compound & space group & functional & result & observed \\
\hline
Rh$_{2}$Ge$_{3}$Te$_{3}$ & R-3 & r²SCAN & crystallographic density D$_{x}$ 7.37 g/cc; formation energy ΔE$_{cp}$ relative to the most competing phases -18 meV per atom; E$_{coh}$ 4.09 eV per atom & - \\
C15b Ni$_{4}$MgCa & - & r²SCAN & crystallographic density D$_{x}$ 5.93 g/cc; formation energy ΔE$_{cp}$ relative to the most competing phases 7 meV per atom; E$_{coh}$ 3.87 eV per atom; density of states at the Fermi level 0.71 per eV per atom & - \\
In$_{2}$Mg$_{5}$Li$_{2}$O$_{9}$ & C2/m & r2SCAN+rVV10 & crystallographic density D$_{x}$ 4.77 g/cc; formation energy ΔE$_{cp}$ relative to the most competing phases 21 meV per atom; E$_{coh}$ 4.95 eV per atom & - \\
Cu2O(SeO3) & P213 & r2SCAN+U & crystallographic density D$_{x}$ 5.03 g/cc; formation energy ΔE$_{cp}$ relative to the most competing phases 2 meV per atom & - \\
Sn$_{4}$Nb$_{9}$C$_{6}$ & R-3m & r2SCAN+rVV10 & crystallographic density D$_{x}$ 8.26 g/cc; formation energy ΔE$_{cp}$ relative to the most competing phases 45 meV per atom; E$_{coh}$ 6.89 eV per atom; density of states at the Fermi level 0.48 per eV per atom & - \\
IrSb$_{2}$ & P2$_{1}$/c & r2SCAN+rVV10 & crystallographic density D$_{x}$ 10.90 g/cc; formation energy ΔE$_{cp}$ relative to the most competing phases -87 meV per atom; E$_{coh}$ 4.83 eV per atom & density = 10.98 g/cm³ (300 K) \\
CdAgRe$_{2}$Ti$_{3}$ & Cmmm & revTPSS & crystallographic density D$_{x}$ 10.97 g/cc; density of states at the Fermi level 0.47 per eV per atom & - \\
Sc$_{3}$FeNiLi$_{3}$O$_{8}$ & P2 & r2SCAN+U & crystallographic density D$_{x}$ 4.20 g/cc; formation energy ΔE$_{cp}$ relative to the most competing phases 35 meV per atom & - \\
Sn$_{7}$Co$_{8}$Sc$_{7}$ & R3 & r²SCAN & crystallographic density D$_{x}$ 6.41 g/cc; formation energy ΔE$_{cp}$ relative to the most competing phases 84 meV per atom; E$_{coh}$ 4.41 eV per atom; density of states at the Fermi level 0.54 per eV per atom & - \\
V$_{2}$PaSi$_{2}$C & P4/mmm & r²SCAN & crystallographic density D$_{x}$ 7.78 g/cc; formation energy ΔE$_{cp}$ relative to the most competing phases -62 meV per atom; E$_{coh}$ 6.13 eV per atom; density of states at the Fermi level 0.51 per eV per atom & - \\
ZrO$_{2}$ & Pbcn & r²SCAN & crystallographic density D$_{x}$ 5.48 g/cc; formation energy ΔE$_{cp}$ relative to the most competing phases 41 meV per atom; E$_{coh}$ 7.48 eV per atom & ZrO2 (monoclinic, P21/c): density = 5.7 g/cm³ (given as specific gravity), cohesive energy = 7.562 eV per atom (0 K) \\
NiLa$_{2}$Si & P2$_{1}$/m & r²SCAN & crystallographic density D$_{x}$ 6.25 g/cc; formation energy ΔE$_{cp}$ relative to the most competing phases 20 meV per atom; E$_{coh}$ 4.88 eV per atom; density of states at the Fermi level 0.68 per eV per atom & - \\
CaSi$_{4}$O$_{9}$ & C2 & r²SCAN & crystallographic density D$_{x}$ 2.50 g/cc; formation energy ΔE$_{cp}$ relative to the most competing phases 61 meV per atom; E$_{coh}$ 6.36 eV per atom & - \\
WCu$_{2}$Te$_{4}$ & I-42m & r2SCAN+rVV10 & crystallographic density D$_{x}$ 7.01 g/cc; formation energy ΔE$_{cp}$ relative to the most competing phases 34 meV per atom; E$_{coh}$ 3.87 eV per atom & - \\
CdBa$_{2}$As$_{2}$ & Ibam & r²SCAN & crystallographic density D$_{x}$ 5.42 g/cc; formation energy ΔE$_{cp}$ relative to the most competing phases 37 meV per atom; E$_{coh}$ 3.30 eV per atom & - \\
AlTi$_{3}$ & P6$_{3}$/mmc & PBEsol & crystallographic density D$_{x}$ 4.39 g/cc; formation energy ΔE$_{cp}$ relative to the most competing phases -45 meV per atom; density of states at the Fermi level 0.58 per eV per atom & density = 4.2 g/cm³ \\
Hf$_{2}$Sc$_{3}$N$_{5}$ & I4/mmm & r2SCAN+rVV10 & crystallographic density D$_{x}$ 8.23 g/cc; formation energy ΔE$_{cp}$ relative to the most competing phases 5 meV per atom; E$_{coh}$ 7.22 eV per atom; density of states at the Fermi level 0.18 per eV per atom & - \\
GaIr$_{3}$Sb & P4/nmm & r²SCAN & crystallographic density D$_{x}$ 15.43 g/cc; E$_{coh}$ 5.43 eV per atom; density of states at the Fermi level 0.222 per eV per atom & - \\
Pd$_{3}$Te$_{2}$ & I4$_{1}$32 & r²SCAN & crystallographic density D$_{x}$ 8.79 g/cc; formation energy ΔE$_{cp}$ relative to the most competing phases 181 meV per atom; E$_{coh}$ 3.59 eV per atom; density of states at the Fermi level 0.44 per eV per atom & Pd3Te2 (Rh3Te2 type, Cmcm): density = 9.87 g/cm³ (X-ray density, X-ray diffraction) \\
Ca$_{6}$Zr$_{7}$Tc(BO$_{3}$)$_{14}$ & P1, #1 & r²SCAN & crystallographic density D$_{x}$ 3.82 g/cc; formation energy ΔE$_{cp}$ relative to the most competing phases 67 meV per atom; E$_{coh}$ 6.82 eV per atom & - \\
NaAg2CuHf2O6 & C2/m & r²SCAN & crystallographic density D$_{x}$ 7.34 g/cc; formation energy ΔE$_{cp}$ relative to the most competing phases 57 meV per atom; E$_{coh}$ 5.60 eV per atom & - \\
Bi$_{4}$Ag$_{5}$Se$_{4}$S$_{5}$ & I4/mmm & r2SCAN+rVV10 & crystallographic density D$_{x}$ 7.55 g/cc; E$_{coh}$ 3.17 eV per atom; density of states at the Fermi level 0.27 per eV per atom & - \\
AlGaHfGe & I-4m2 & r²SCAN & crystallographic density D$_{x}$ 8.56 g/cc; formation energy ΔE$_{cp}$ relative to the most competing phases 68 meV per atom; E$_{coh}$ 4.52 eV per atom; density of states at the Fermi level 0.44 per eV per atom & - \\
V$_{2}$CuO$_{6}$ & P-1 & r2SCAN+U+rVV10 & crystallographic density D$_{x}$ 4.26 g/cc; formation energy ΔE$_{cp}$ relative to the most competing phases 44 meV per atom & - \\